Calculated properties

compound	symmetry	case	functional	result
ordered HgS0.5Se0.5	P-4m2	-	revPBE	minimum optical phonon frequency ω_min at the Γ point (imaginary modes negative) 20.96 cm-1
LiInO	P4/mmm	ε_biax = -1.6% in the (110) plane	PET-MAD-S 1.6 (machine-learned potential)	minimum optical phonon frequency ω_min at the Γ point (imaginary modes negative) 86.96 cm-1
CaSrNF	R3m	-0.5% biaxial strain in the (0001) plane	GGA-PBEsol	minimum optical phonon frequency ω_min at the Γ point (imaginary modes negative) 125.6 cm-1; mean high-frequency relative permittivity 4.631; long-wavelength index of refraction (isotropic average) 2.152
AlZn	R-3m	-	GGA-PBE	minimum optical phonon frequency ω_min at the Γ point (imaginary modes negative) 119.6 cm-1
fluorite-type purple plague	-	ε = +1% along [111], all other strain components zero	PET-OMAD-S (machine-learned potential)	minimum optical phonon frequency ω_min at the Γ point (imaginary modes negative) 214.7 cm-1
perovskite AlTi3C	-	-	revPBE	minimum optical phonon frequency ω_min at the Γ point (imaginary modes negative) 218.2 cm-1
Hf3Si3N8	R3	-	PET-OMat-S (machine-learned potential)	minimum optical phonon frequency ω_min at the Γ point (imaginary modes negative) 86.42 cm-1
titanium aluminide (TiAl)	P-6m2	ε_biax = +2% in the (0001) plane	PET-OMat-S (machine-learned potential)	minimum optical phonon frequency ω_min at the Γ point (imaginary modes negative) 181.5 cm-1